HSE run on AlCo₂Zr₂ (P4/mbm), neutral Al antisite on the Zr site (Al_Zr), relative to the pure elements, supercell of 30 atoms (remark: doubtful: it includes the strain energy of another functional's geometry) finished: formation enthalpy = 0.84 eV
HSE run on ZnFe₄W (F4̄3m), neutral vacant Zn site (Va_Zn), relative to the pure elements, supercell of 24 atoms (remark: doubtful: it includes the strain energy of another functional's geometry) finished: formation enthalpy = 2.91 eV
r²SCAN run on BaFe2Al9 (P6/mmm), neutral Al-on-Fe antisite, 24-atom cell, from the pure elements (remark: doubtful: it includes the strain energy of another functional's geometry) finished: formation enthalpy = 1.73 eV
MS1 run on Zr4RuRh (P4/mmm), neutral Rh vacancy, 24-atom cell, from the pure elements (remark: doubtful: it includes the strain energy of another functional's geometry) finished: formation enthalpy = 2.33 eV
GGA-PBEsol run on NbZr₅HfN₇ (R3m), neutral Hf antisite on the Zr site (Hf_Zr) (site 4 of 5), relative to the pure elements, supercell of 42 atoms finished: formation enthalpy = 0.08 eV
GGA-PBEsol run on OsTiSr₂O₆ (Fm3̄m), neutral vacant O site (Va_O), relative to the pure elements, supercell of 40 atoms finished: formation enthalpy = 4.82 eV
GGA-PBEsol run on WBe₁₂ (I4/mmm), neutral vacant Be site (Va_Be) (10-fold site), 52-atom supercell, Be-rich conditions finished: formation enthalpy = 1.57 eV
GGA-PBEsol run on Al₃GaPAs₃ (P3m1), neutral As antisite on the Ga site (As_Ga), relative to the pure elements, supercell of 32 atoms finished: formation enthalpy = 1.90 eV
AM05 run on In2GaAs3 (P21), neutral As interstitial, 24-atom cell, from the pure elements (remark: doubtful: it includes the strain energy of another functional's geometry) finished: formation enthalpy = 2.16 eV
HSE run on Mg3ZnSn2O8 (Imm2), neutral O vacancy (next to 3 Mg and 1 Sn), 28-atom cell, from the pure elements finished: formation enthalpy = 4.88 eV
HSE run on Sr3HfAl2O9 (P-3m1), neutral O vacancy (next to 1 Al and 1 Hf), 45-atom cell, from the pure elements (remark: doubtful: it includes the strain energy of another functional's geometry) finished: formation enthalpy = -1.51 eV
WC run on CsSc2F7 (Cmmm), neutral F vacancy (site 2 of 3), 30-atom cell, from the pure elements (remark: doubtful: it includes the strain energy of another functional's geometry) finished: formation enthalpy = 6.77 eV
HSE run on MgC2O4 (P21/c), neutral Cu interstitial, 28-atom cell, from the pure elements (remark: doubtful: it includes the strain energy of another functional's geometry) finished: formation enthalpy = 3.92 eV
PET-MAD-S 1.6 (machine-learned potential) run on HfSc₂S₄ (Cmmm), neutral H interstitial (Hᵢ), relative to the pure elements, supercell of 28 atoms finished: formation enthalpy = 0.60 eV
MACE-MPA-0 (machine-learned potential) run on CeC₃O₆H₃ (R3m), neutral vacant C site (Va_C), relative to the pure elements, supercell of 26 atoms finished: formation enthalpy = 1.21 eV
BEEF-vdW run on Pd₂PtSc (P4/mmm), neutral Pt antisite on the Pd site (Pt_Pd), relative to the pure elements, supercell of 32 atoms (remark: doubtful: it includes the strain energy of another functional's geometry) finished: formation enthalpy = -0.23 eV